Computed values

When AgGaAl4 in P21/m is calculated with DFT (r2SCAN), the E_f is 0.05 eV per atom.
When Au12Zn3Al in P4/mmm is calculated with DFT (r2SCAN), the E_f is -0.13 eV per atom.
When InMg2BaGe in #107 is calculated with DFT (r2SCAN), the E_f is -0.49 eV per atom.
We ran DFT (r2SCAN) on MnScSi in #189 and found that its E_f is -0.67 eV per atom.
We ran r2SCAN+rVV10 on RbKPuBr6 in P-31c and found that its E_f is -1.77 eV per atom.
We ran DFT (r2SCAN) on Ga2MnS4 in #111 and found that its E_f is -0.91 eV per atom.
When Zn3Y2Ge in #69 is calculated with DFT (r2SCAN), the E_f is -0.60 eV per atom.
When SrIrGa2 in Pmmn is calculated with DFT (r2SCAN), the E_f is -0.60 eV per atom.
We ran r2SCAN+rVV10 on CaYAgSe3 in P21/m and found that its E_f is -1.70 eV per atom.
When TbPmRb2O4 in #10 is calculated with DFT (r2SCAN), the E_f is -2.88 eV per atom.
When C4H8AgBF4S2 in #2 is calculated with r2SCAN+rVV10, the E_f is -0.88 eV per atom.
When AlPdRhMg in #216 is calculated with DFT (r2SCAN), the E_f is -0.86 eV per atom.
We ran DFT (r2SCAN) on PtRh5Ta6 in #71 and found that its E_f is -0.55 eV per atom.
We ran DFT (r2SCAN) on SrZrP2 in R-3m and found that its E_f is -1.43 eV per atom.
We ran DFT (r2SCAN) on WV2 in #227 and found that its E_f is -0.05 eV per atom.
We ran DFT (r2SCAN) on PtRh2Fe in #25 and found that its E_f is -0.12 eV per atom.
When LaCu5Si3 in Cmcm is calculated with DFT (r2SCAN), the E_f is -0.35 eV per atom.
When TiScP2 in #166 is calculated with DFT (r2SCAN), the E_f is -1.45 eV per atom.
We ran DFT (r2SCAN) on Bi2CoTi6 in #189 and found that its E_f is -0.22 eV per atom.
When As2Po in #164 is calculated with r2SCAN+rVV10, the E_f is 0.10 eV per atom.
We ran DFT (r2SCAN) on AgCu2RhSc4 in #166 and found that its E_f is -0.46 eV per atom.
When In2Ag2Ca in #12 is calculated with DFT (r2SCAN), the E_f is -0.28 eV per atom.
When Sn2RhY2 in #12 is calculated with DFT (r2SCAN), the E_f is -0.91 eV per atom.
We ran DFT (r2SCAN) on Pt4Y3Ge4 in #71 and found that its E_f is -1.06 eV per atom.